compound; space group; case; functional; result
Tl2ZrF6; P-3m1; at 7.5 GPa; SOGGA; ε(0) 16.4
Ga2Al3O8; C2/m; biaxially strained by +2% in the (010) plane; HSE06; theoretical band-gap energy 0.00 eV